Relaxed structures from a DFT study of ClF3 adsorbed on bare Pt(111)

They can include metastable forms and reference structures, such as a clean host or a free molecule. Learned potentials proposed many of the starting structures, and made any amorphous part.

A slab (ClF3Pt64), relaxed in r2SCAN+rVV10 with the first 32 atoms held:
68
Lattice="11.1024 0 0 -5.5512 9.615 0 0 0 28" pbc="T T F"
Pt 0 1.603 5
Pt 2.776 1.603 5
Pt 5.551 1.603 5
Pt 8.327 1.603 5
Pt -1.388 4.006 5
Pt 1.388 4.006 5
Pt 4.163 4.006 5
Pt 6.939 4.006 5
Pt -2.776 6.41 5
Pt 0 6.41 5
Pt 2.776 6.41 5
Pt 5.551 6.41 5
Pt -4.163 8.814 5
Pt -1.388 8.814 5
Pt 1.388 8.814 5
Pt 4.163 8.814 5
Pt 1.388 0.801 7.266
Pt 4.163 0.801 7.266
Pt 6.939 0.801 7.266
Pt 9.715 0.801 7.266
Pt 0 3.205 7.266
Pt 2.776 3.205 7.266
Pt 5.551 3.205 7.266
Pt 8.327 3.205 7.266
Pt -1.388 5.609 7.266
Pt 1.388 5.609 7.266
Pt 4.163 5.609 7.266
Pt 6.939 5.609 7.266
Pt -2.776 8.012 7.266
Pt 0 8.012 7.266
Pt 2.776 8.012 7.266
Pt 5.551 8.012 7.266
Pt 5.54 0.005 9.495
Pt 8.33 0.009 9.495
Pt -1.39 2.406 9.498
Pt 1.385 2.412 9.507
Pt 4.156 2.407 9.496
Pt 6.934 2.41 9.503
Pt 5.549 4.815 9.501
Pt 8.32 4.815 9.501
Pt -1.365 7.196 9.544
Pt 1.393 7.214 9.527
Pt 4.141 7.201 9.535
Pt 6.934 7.214 9.499
Pt -2.784 9.605 9.491
Pt 5.553 9.606 9.491
Pt 0.006 4.811 9.562
Pt 2.761 4.818 9.567
Pt 1.373 8.882 11.75
Pt -0.026 1.579 11.768
Pt 2.78 1.575 11.769
Pt 5.545 1.619 11.791
Pt 8.311 1.621 11.792
Pt 1.373 3.941 11.821
Pt -1.438 4.001 11.771
Pt 4.192 3.993 11.77
Pt 6.929 4.013 11.799
Pt -2.815 6.421 11.796
Pt 5.566 6.418 11.793
Pt -0.06 6.46 11.831
Pt -4.178 8.816 11.799
Pt -1.418 8.852 11.788
Pt 4.167 8.853 11.779
Pt 2.782 6.442 11.86
F 1.368 3.776 13.763
F 0.357 6.495 13.814
Cl 2.521 6.542 14.175
F 4.156 6.63 14.651

A slab (ClF3Pt64), relaxed in r2SCAN+rVV10 with the first 32 atoms held:
68
Lattice="11.1024 0 0 -5.5512 9.615 0 0 0 28" pbc="T T F"
Pt 0 1.603 5
Pt 2.776 1.603 5
Pt 5.551 1.603 5
Pt 8.327 1.603 5
Pt -1.388 4.006 5
Pt 1.388 4.006 5
Pt 4.163 4.006 5
Pt 6.939 4.006 5
Pt -2.776 6.41 5
Pt 0 6.41 5
Pt 2.776 6.41 5
Pt 5.551 6.41 5
Pt -4.163 8.814 5
Pt -1.388 8.814 5
Pt 1.388 8.814 5
Pt 4.163 8.814 5
Pt 1.388 0.801 7.266
Pt 4.163 0.801 7.266
Pt 6.939 0.801 7.266
Pt 9.715 0.801 7.266
Pt 0 3.205 7.266
Pt 2.776 3.205 7.266
Pt 5.551 3.205 7.266
Pt 8.327 3.205 7.266
Pt -1.388 5.609 7.266
Pt 1.388 5.609 7.266
Pt 4.163 5.609 7.266
Pt 6.939 5.609 7.266
Pt -2.776 8.012 7.266
Pt 0 8.012 7.266
Pt 2.776 8.012 7.266
Pt 5.551 8.012 7.266
Pt 0 0.001 9.507
Pt 2.779 0.002 9.508
Pt 5.555 0.003 9.508
Pt 8.328 0.002 9.509
Pt -1.386 2.405 9.51
Pt 1.39 2.405 9.509
Pt 4.168 2.406 9.507
Pt 6.942 2.406 9.509
Pt -2.774 4.809 9.509
Pt 0.002 4.809 9.51
Pt 2.778 4.809 9.509
Pt 5.554 4.808 9.508
Pt -4.162 7.211 9.508
Pt -1.386 7.213 9.511
Pt 1.39 7.213 9.51
Pt 4.164 7.212 9.51
Pt 0.001 1.613 11.789
Pt 2.786 1.614 11.786
Pt 5.558 1.607 11.791
Pt 8.33 1.605 11.791
Pt -1.384 4.011 11.792
Pt 1.393 4.013 11.791
Pt 4.169 4.01 11.791
Pt 6.943 4.01 11.791
Pt -2.768 6.409 11.791
Pt 0.007 6.413 11.792
Pt 2.779 6.413 11.792
Pt 5.552 6.41 11.789
Pt -4.153 8.819 11.774
Pt -1.375 8.817 11.789
Pt 1.393 8.817 11.792
Pt 4.164 8.815 11.79
F 0.492 0.862 14.671
Cl -4.356 8.898 14.74
F -3.539 7.387 14.82
F 2.656 0.013 14.88

A slab (ClF3Pt64), relaxed in r2SCAN+rVV10 with the first 32 atoms held:
68
Lattice="11.1024 0 0 -5.5512 9.615 0 0 0 28" pbc="T T F"
Pt 0 1.603 5
Pt 2.776 1.603 5
Pt 5.551 1.603 5
Pt 8.327 1.603 5
Pt -1.388 4.006 5
Pt 1.388 4.006 5
Pt 4.163 4.006 5
Pt 6.939 4.006 5
Pt -2.776 6.41 5
Pt 0 6.41 5
Pt 2.776 6.41 5
Pt 5.551 6.41 5
Pt -4.163 8.814 5
Pt -1.388 8.814 5
Pt 1.388 8.814 5
Pt 4.163 8.814 5
Pt 1.388 0.801 7.266
Pt 4.163 0.801 7.266
Pt 6.939 0.801 7.266
Pt 9.715 0.801 7.266
Pt 0 3.205 7.266
Pt 2.776 3.205 7.266
Pt 5.551 3.205 7.266
Pt 8.327 3.205 7.266
Pt -1.388 5.609 7.266
Pt 1.388 5.609 7.266
Pt 4.163 5.609 7.266
Pt 6.939 5.609 7.266
Pt -2.776 8.012 7.266
Pt 0 8.012 7.266
Pt 2.776 8.012 7.266
Pt 5.551 8.012 7.266
Pt 0.008 -0.001 9.523
Pt 8.328 0.002 9.532
Pt 1.37 2.394 9.529
Pt 4.158 2.4 9.483
Pt 6.95 2.393 9.519
Pt 0 4.797 9.496
Pt 2.768 4.798 9.493
Pt 5.546 4.794 9.498
Pt 8.329 4.797 9.5
Pt -1.387 7.198 9.506
Pt 1.391 7.231 9.55
Pt 4.164 7.195 9.492
Pt 6.938 7.195 9.498
Pt -2.776 9.607 9.499
Pt 0.003 9.602 9.521
Pt 9.708 2.374 9.572
Pt 4.196 8.736 11.747
Pt 0.039 1.573 11.846
Pt 2.796 1.579 11.775
Pt 5.503 1.602 11.752
Pt -1.387 4.02 11.782
Pt 1.402 3.998 11.784
Pt 4.161 3.986 11.792
Pt 6.922 4.011 11.774
Pt -2.774 6.385 11.797
Pt -0.01 6.363 11.794
Pt 2.795 6.35 11.791
Pt 5.561 6.374 11.793
Pt 1.384 8.735 11.831
Pt -4.142 8.755 11.777
Pt -1.405 8.782 11.78
Pt 8.311 1.586 11.854
F 0.067 1.513 13.794
F 1.535 9.108 13.823
Cl 8.074 1.436 14.172
F 8.744 2.917 14.643

A slab (ClF3Pt64), relaxed in r2SCAN+rVV10 with the first 32 atoms held:
68
Lattice="11.1024 0 0 -5.5512 9.615 0 0 0 28" pbc="T T F"
Pt 0 1.603 5
Pt 2.776 1.603 5
Pt 5.551 1.603 5
Pt 8.327 1.603 5
Pt -1.388 4.006 5
Pt 1.388 4.006 5
Pt 4.163 4.006 5
Pt 6.939 4.006 5
Pt -2.776 6.41 5
Pt 0 6.41 5
Pt 2.776 6.41 5
Pt 5.551 6.41 5
Pt -4.163 8.814 5
Pt -1.388 8.814 5
Pt 1.388 8.814 5
Pt 4.163 8.814 5
Pt 1.388 0.801 7.266
Pt 4.163 0.801 7.266
Pt 6.939 0.801 7.266
Pt 9.715 0.801 7.266
Pt 0 3.205 7.266
Pt 2.776 3.205 7.266
Pt 5.551 3.205 7.266
Pt 8.327 3.205 7.266
Pt -1.388 5.609 7.266
Pt 1.388 5.609 7.266
Pt 4.163 5.609 7.266
Pt 6.939 5.609 7.266
Pt -2.776 8.012 7.266
Pt 0 8.012 7.266
Pt 2.776 8.012 7.266
Pt 5.551 8.012 7.266
Pt 2.767 0.001 9.514
Pt 5.552 0.005 9.487
Pt 8.334 0.006 9.493
Pt 1.379 2.403 9.501
Pt 4.163 2.405 9.498
Pt 6.944 2.404 9.499
Pt 9.712 2.403 9.492
Pt -2.784 4.828 9.537
Pt -0.006 4.817 9.537
Pt 2.77 4.809 9.502
Pt 5.545 4.803 9.497
Pt -4.158 7.209 9.524
Pt 1.373 7.213 9.522
Pt 4.157 7.219 9.491
Pt -1.394 7.199 9.561
Pt -5.529 9.598 9.553
Pt -1.366 8.867 11.747
Pt -0.027 1.624 11.796
Pt 2.776 1.629 11.781
Pt 5.543 1.616 11.79
Pt 8.311 1.607 11.799
Pt -1.402 3.966 11.781
Pt 1.389 3.987 11.782
Pt 4.146 4.003 11.793
Pt 6.905 3.978 11.78
Pt 0.022 6.414 11.84
Pt 2.781 6.41 11.775
Pt 5.492 6.391 11.757
Pt 1.395 8.846 11.773
Pt 4.12 8.821 11.792
Pt -4.213 8.851 11.83
Pt -2.812 6.402 11.855
F 0.073 6.443 13.788
F -3.925 8.557 13.821
Cl -3 6.582 14.174
F -2.375 5.08 14.646

A slab (ClF3Pt64), relaxed in rev-vdW-DF2 with the first 32 atoms held:
68
Lattice="11.1835 0 0 -5.5917 9.6852 0 0 0 28.2044" pbc="T T F"
Pt 0 1.615 5.037
Pt 2.796 1.615 5.037
Pt 5.591 1.615 5.037
Pt 8.388 1.615 5.037
Pt -1.398 4.035 5.037
Pt 1.398 4.035 5.037
Pt 4.193 4.035 5.037
Pt 6.99 4.035 5.037
Pt -2.796 6.457 5.037
Pt 0 6.457 5.037
Pt 2.796 6.457 5.037
Pt 5.592 6.457 5.037
Pt -4.193 8.878 5.037
Pt -1.398 8.878 5.037
Pt 1.398 8.878 5.037
Pt 4.193 8.878 5.037
Pt 1.398 0.807 7.319
Pt 4.193 0.807 7.319
Pt 6.99 0.807 7.319
Pt 9.786 0.807 7.319
Pt 0 3.228 7.319
Pt 2.796 3.228 7.319
Pt 5.592 3.228 7.319
Pt 8.388 3.228 7.319
Pt -1.398 5.65 7.319
Pt 1.398 5.65 7.319
Pt 4.193 5.65 7.319
Pt 6.99 5.65 7.319
Pt -2.796 8.07 7.319
Pt 0 8.07 7.319
Pt 2.796 8.07 7.319
Pt 5.592 8.07 7.319
Pt 2.782 0.001 9.636
Pt 8.379 0 9.563
Pt -1.375 2.404 9.607
Pt 1.399 2.405 9.629
Pt 4.187 2.412 9.577
Pt 6.995 2.426 9.56
Pt -0.008 4.837 9.569
Pt 2.794 4.835 9.567
Pt 5.601 4.838 9.559
Pt 8.384 4.839 9.568
Pt 4.19 7.25 9.564
Pt -4.194 7.282 9.602
Pt -1.403 7.255 9.569
Pt 1.392 7.258 9.572
Pt -0.004 9.683 9.565
Pt 5.594 9.673 9.593
Pt 5.625 1.607 11.85
Pt 4.207 4.056 11.848
Pt 4.131 8.84 11.831
Pt -0.064 1.624 11.906
Pt 2.853 1.644 11.904
Pt 8.346 1.604 11.867
Pt -1.421 4.048 11.875
Pt 6.986 4.03 11.879
Pt 1.383 4.067 11.852
Pt -2.792 6.426 11.873
Pt -0.007 6.446 11.88
Pt 2.777 6.445 11.873
Pt 5.566 6.42 11.859
Pt -4.217 8.841 11.943
Pt -1.367 8.843 11.851
Pt 1.385 8.859 11.873
F 0.089 1.235 13.925
F 2.997 1.732 13.865
Cl -4.452 9.04 14.277
F -3.682 7.562 14.785

A slab (ClF3Pt64), relaxed in vdW-DF2 with the first 32 atoms held:
68
Lattice="11.6431 0 0 -5.8215 10.0832 0 0 0 29.3636" pbc="T T F"
Pt 0 1.681 5.243
Pt 2.911 1.681 5.243
Pt 5.821 1.681 5.243
Pt 8.732 1.681 5.243
Pt -1.456 4.201 5.243
Pt 1.456 4.201 5.243
Pt 4.366 4.201 5.243
Pt 7.277 4.201 5.243
Pt -2.911 6.722 5.243
Pt 0 6.722 5.243
Pt 2.911 6.722 5.243
Pt 5.821 6.722 5.243
Pt -4.366 9.243 5.243
Pt -1.456 9.243 5.243
Pt 1.456 9.243 5.243
Pt 4.366 9.243 5.243
Pt 1.456 0.84 7.62
Pt 4.366 0.84 7.62
Pt 7.277 0.84 7.62
Pt 10.188 0.84 7.62
Pt 0 3.361 7.62
Pt 2.911 3.361 7.62
Pt 5.821 3.361 7.62
Pt 8.732 3.361 7.62
Pt -1.456 5.882 7.62
Pt 1.456 5.882 7.62
Pt 4.366 5.882 7.62
Pt 7.277 5.882 7.62
Pt -2.911 8.402 7.62
Pt 0 8.402 7.62
Pt 2.911 8.402 7.62
Pt 5.821 8.402 7.62
Pt 3.962 2.287 9.993
Pt 6.881 2.29 9.987
Pt -0.429 4.776 9.991
Pt 2.478 4.787 9.992
Pt 5.419 4.806 9.986
Pt 8.323 4.804 9.983
Pt -1.891 7.319 9.988
Pt 1.021 7.31 9.992
Pt 3.928 7.303 9.998
Pt -0.432 9.838 9.99
Pt 2.472 9.832 9.997
Pt 1.057 2.236 10.059
Pt 9.82 2.202 10.076
Pt 6.827 7.376 10.057
Pt 5.386 9.816 10.06
Pt -3.35 9.87 10.055
Pt 4.916 1.12 12.425
Pt 0.478 3.689 12.432
Pt 3.433 3.69 12.427
Pt 4.828 6.11 12.446
Pt -2.377 8.639 12.422
Pt 3.327 8.64 12.419
Pt 7.705 1.116 12.455
Pt 2.028 1.176 12.464
Pt 10.551 1.17 12.506
Pt 6.327 3.648 12.452
Pt 9.203 3.678 12.451
Pt 7.795 6.115 12.455
Pt -0.96 6.158 12.459
Pt 1.922 6.156 12.454
Pt 6.299 8.567 12.509
Pt 0.476 8.661 12.453
F 2.239 1.244 14.468
F 10.789 0.69 14.557
Cl 6.08 8.887 14.973
F 6.93 7.367 15.447

A slab (ClF3Pt64), relaxed in rev-vdW-DF2 with the first 32 atoms held:
68
Lattice="11.1835 0 0 -5.5917 9.6852 0 0 0 28.2044" pbc="T T F"
Pt 0 1.615 5.037
Pt 2.796 1.615 5.037
Pt 5.591 1.615 5.037
Pt 8.388 1.615 5.037
Pt -1.398 4.035 5.037
Pt 1.398 4.035 5.037
Pt 4.193 4.035 5.037
Pt 6.99 4.035 5.037
Pt -2.796 6.457 5.037
Pt 0 6.457 5.037
Pt 2.796 6.457 5.037
Pt 5.592 6.457 5.037
Pt -4.193 8.878 5.037
Pt -1.398 8.878 5.037
Pt 1.398 8.878 5.037
Pt 4.193 8.878 5.037
Pt 1.398 0.807 7.319
Pt 4.193 0.807 7.319
Pt 6.99 0.807 7.319
Pt 9.786 0.807 7.319
Pt 0 3.228 7.319
Pt 2.796 3.228 7.319
Pt 5.592 3.228 7.319
Pt 8.388 3.228 7.319
Pt -1.398 5.65 7.319
Pt 1.398 5.65 7.319
Pt 4.193 5.65 7.319
Pt 6.99 5.65 7.319
Pt -2.796 8.07 7.319
Pt 0 8.07 7.319
Pt 2.796 8.07 7.319
Pt 5.592 8.07 7.319
Pt 0.007 0.003 9.591
Pt 8.388 0.005 9.598
Pt 1.38 2.414 9.597
Pt 4.188 2.421 9.552
Pt 7 2.414 9.587
Pt 9.778 2.395 9.641
Pt 0 4.835 9.565
Pt 2.789 4.836 9.563
Pt 5.587 4.832 9.567
Pt 8.389 4.835 9.568
Pt -1.398 7.254 9.574
Pt 1.401 7.283 9.612
Pt 4.194 7.25 9.56
Pt 6.988 7.251 9.566
Pt -2.796 9.681 9.567
Pt 0.004 9.675 9.589
Pt 5.543 1.622 11.835
Pt 4.224 8.81 11.827
Pt 0.036 1.594 11.926
Pt 2.816 1.599 11.855
Pt 8.366 1.607 11.94
Pt 1.41 4.039 11.863
Pt 4.19 4.024 11.874
Pt 6.972 4.049 11.856
Pt -1.4 4.058 11.862
Pt -2.796 6.441 11.878
Pt -0.011 6.423 11.874
Pt 2.813 6.409 11.871
Pt 5.599 6.43 11.875
Pt -4.174 8.829 11.857
Pt 1.392 8.816 11.908
Pt -1.416 8.855 11.862
F 0.077 1.528 13.893
F 1.57 9.18 13.936
Cl 8.106 1.44 14.28
F 8.753 2.963 14.782

A slab (ClF3Pt64), relaxed in vdW-DF2 with the first 32 atoms held:
68
Lattice="11.6431 0 0 -5.8215 10.0832 0 0 0 29.3636" pbc="T T F"
Pt 0 1.681 5.243
Pt 2.911 1.681 5.243
Pt 5.821 1.681 5.243
Pt 8.732 1.681 5.243
Pt -1.456 4.201 5.243
Pt 1.456 4.201 5.243
Pt 4.366 4.201 5.243
Pt 7.277 4.201 5.243
Pt -2.911 6.722 5.243
Pt 0 6.722 5.243
Pt 2.911 6.722 5.243
Pt 5.821 6.722 5.243
Pt -4.366 9.243 5.243
Pt -1.456 9.243 5.243
Pt 1.456 9.243 5.243
Pt 4.366 9.243 5.243
Pt 1.456 0.84 7.62
Pt 4.366 0.84 7.62
Pt 7.277 0.84 7.62
Pt 10.188 0.84 7.62
Pt 0 3.361 7.62
Pt 2.911 3.361 7.62
Pt 5.821 3.361 7.62
Pt 8.732 3.361 7.62
Pt -1.456 5.882 7.62
Pt 1.456 5.882 7.62
Pt 4.366 5.882 7.62
Pt 7.277 5.882 7.62
Pt -2.911 8.402 7.62
Pt 0 8.402 7.62
Pt 2.911 8.402 7.62
Pt 5.821 8.402 7.62
Pt 4.358 2.516 9.934
Pt 2.897 5.031 9.948
Pt 4.367 7.541 9.945
Pt 0.012 0.001 9.988
Pt 8.738 0.004 10
Pt 1.425 2.504 10.005
Pt 7.297 2.508 9.975
Pt -2.901 5.026 9.956
Pt 0.005 5.03 9.952
Pt 5.816 5.024 9.955
Pt -1.446 7.546 9.964
Pt 7.278 7.541 9.953
Pt 1.463 7.602 10.039
Pt -2.908 10.073 9.956
Pt 0.01 10.071 9.981
Pt 10.182 2.48 10.052
Pt 2.954 1.648 12.349
Pt 5.762 1.69 12.306
Pt 7.26 4.213 12.342
Pt 4.423 9.129 12.304
Pt -4.324 9.155 12.349
Pt -1.46 9.203 12.349
Pt 0.075 1.641 12.432
Pt 8.71 1.673 12.415
Pt -1.452 4.226 12.356
Pt 1.485 4.192 12.364
Pt 4.37 4.178 12.374
Pt -0.015 6.646 12.382
Pt 2.958 6.624 12.381
Pt -2.901 6.691 12.378
Pt 5.849 6.67 12.377
Pt 1.474 9.084 12.419
F 0.052 1.553 14.437
F 1.617 9.566 14.47
Cl 8.423 1.486 14.87
F 9.093 3.065 15.363
